DFT results

At the r2SCAN level, Rb2LaAtO6 (R-3m, no. 166) shows an average Bader charge of Rb of 0.88 e, an average Bader charge of La of 2.16 e, an average Bader charge of At of 3.30 e and an average Bader charge of O of -1.20 e.
At the r2SCAN level, Ca2Co2Ga3 (C2/m, no. 12) shows an average Bader charge of Ca of 1.32 e, an average Bader charge of Co of -0.69 e and an average Bader charge of Ga of -0.42 e.
According to r2SCAN, LiLa2Pt4Si3 (P-4m2, no. 115) has an average Bader charge of Li of 0.84 e, an average Bader charge of La of 1.64 e, an average Bader charge of Pt of -1.51 e and an average Bader charge of Si of 0.63 e.
At the r2SCAN level, Fe2Pt (P63/mmc, no. 194) shows an average Bader charge of Fe of 0.37 e and an average Bader charge of Pt of -0.73 e.
According to r2SCAN+U, NiFeSnO4 (Imma) has an average Bader charge of Ni of 1.31 e, an average Bader charge of Fe of 1.43 e, an average Bader charge of Sn of 2.52 e and an average Bader charge of O of -1.31 e.
According to r2SCAN, Mg6Ir2Cu (P-3m1, no. 164) has an average Bader charge of Mg of 1.52 e, an average Bader charge of Ir of -4.01 e and an average Bader charge of Cu of -1.11 e.
At the r2SCAN level, Hg2AsP2Cl (C2/c) shows an average Bader charge of Hg of 0.37 e, an average Bader charge of As of 0.11 e, an average Bader charge of P of -0.08 e and an average Bader charge of Cl of -0.68 e.
At the r2SCAN+rVV10 level, K2PbSnTe4 (I-42m, no. 121) shows an average Bader charge of K of 0.80 e, an average Bader charge of Pb of 0.73 e, an average Bader charge of Sn of 0.77 e and an average Bader charge of Te of -0.77 e.
According to r2SCAN, Fr2NaAu2 (C2/c, no. 15) has an average Bader charge of Fr of 0.64 e, an average Bader charge of Na of 0.76 e and an average Bader charge of Au of -1.02 e.
According to r2SCAN, Gd2GeB2O8 (Pbcn, no. 60) has an average Bader charge of Gd of 2.24 e, an average Bader charge of Ge of 2.47 e, an average Bader charge of B of 2.42 e and an average Bader charge of O of -1.48 e.
At the r2SCAN level, Zr2TcRu (Fm-3m, no. 225) shows an average Bader charge of Zr of 1.45 e, an average Bader charge of Tc of -1.31 e and an average Bader charge of Ru of -1.59 e.
According to r2SCAN, Sr5Mg24 (I-43m, no. 217) has an average Bader charge of Sr of 1.15 e and an average Bader charge of Mg of -0.17 e.
At the r2SCAN level, Gd(OH)2Cl (P21/m) shows an average Bader charge of Gd of 2.23 e, an average Bader charge of O of -1.31 e, an average Bader charge of H of 0.58 e and an average Bader charge of Cl of -0.77 e.
At the r2SCAN level, Re6RhPt (P-6m2) shows an average Bader charge of Re of 0.25 e, an average Bader charge of Rh of -0.55 e and an average Bader charge of Pt of -0.96 e.
According to r2SCAN, RbBe2AlF8 (R-3m, no. 166) has an average Bader charge of Rb of 0.94 e, an average Bader charge of Be of 1.79 e, an average Bader charge of Al of 2.66 e and an average Bader charge of F of -0.90 e.
At the r2SCAN level, SrRu2Al2B (P4/mmm, no. 123) shows an average Bader charge of Sr of 1.34 e, an average Bader charge of Ru of -1.54 e, an average Bader charge of Al of 1.04 e and an average Bader charge of B of -0.35 e.
According to r2SCAN+rVV10, Rb3Sc2US6 (C2/m, no. 12) has an average Bader charge of Rb of 0.79 e, an average Bader charge of Sc of 1.87 e, an average Bader charge of U of 1.97 e and an average Bader charge of S of -1.35 e.
According to r2SCAN, CaYIrAg (P4mm, no. 99) has an average Bader charge of Ca of 1.33 e, an average Bader charge of Y of 1.63 e, an average Bader charge of Ir of -1.88 e and an average Bader charge of Ag of -1.08 e.
At the r2SCAN level, La5Pd5Au2 (C2/m, no. 12) shows an average Bader charge of La of 1.49 e, an average Bader charge of Pd of -1.08 e and an average Bader charge of Au of -1.04 e.
At the r2SCAN level, Na2NiVS4 (P-1, no. 2) shows an average Bader charge of Na of 0.88 e, an average Bader charge of Ni of 0.54 e, an average Bader charge of V of 1.53 e and an average Bader charge of S of -0.96 e.
According to r2SCAN, YbB2C (P42/mbc, no. 135) has an average Bader charge of Yb of 1.56 e, an average Bader charge of B of 0.46 e and an average Bader charge of C of -2.48 e.
According to r2SCAN, VCr2Ir5 (Immm, no. 71) has an average Bader charge of V of 1.31 e, an average Bader charge of Cr of 0.99 e and an average Bader charge of Ir of -0.66 e.
According to r2SCAN+rVV10, C14H8ClCrHgNO3 (P21, no. 4) has an average Bader charge of Cl of -0.52 e.
At the r2SCAN+rVV10 level, P4N4Br8 (P42/n) shows an average Bader charge of P of 2.75 e, an average Bader charge of N of -2.12 e and an average Bader charge of Br of -0.31 e.
At the r2SCAN level, GaIrSe3 (Pnma) shows an average Bader charge of Ga of 1.03 e, an average Bader charge of Ir of 0.29 e and an average Bader charge of Se of -0.44 e.
According to r2SCAN, Sr2NiCu3Sb4 (P-4m2) has an average Bader charge of Sr of 1.41 e, an average Bader charge of Ni of -0.25 e, an average Bader charge of Cu of -0.17 e and an average Bader charge of Sb of -0.51 e.
According to r2SCAN, SrPt6Ga4 (P-6m2) has an average Bader charge of Sr of 1.42 e, an average Bader charge of Pt of -0.71 e and an average Bader charge of Ga of 0.70 e.
According to r2SCAN, Ta8N (P42/mnm) has an average Bader charge of Ta of 0.23 e and an average Bader charge of N of -1.86 e.
At the r2SCAN level, P2Te3O11 (P21/c, no. 14) shows an average Bader charge of P of 3.87 e, an average Bader charge of Te of 2.58 e and an average Bader charge of O of -1.41 e.
According to r2SCAN, MgZrRuIr (F-43m, no. 216) has an average Bader charge of Mg of 1.60 e, an average Bader charge of Zr of 1.66 e, an average Bader charge of Ru of -1.22 e and an average Bader charge of Ir of -2.03 e.
According to r2SCAN+U+rVV10, V3O7 (P1) has an average Bader charge of V of 2.22 e and an average Bader charge of O of -0.95 e.
According to r2SCAN, Sr2MgAg (P4/mmm, no. 123) has an average Bader charge of Sr of 1.20 e, an average Bader charge of Mg of -0.94 e and an average Bader charge of Ag of -1.46 e.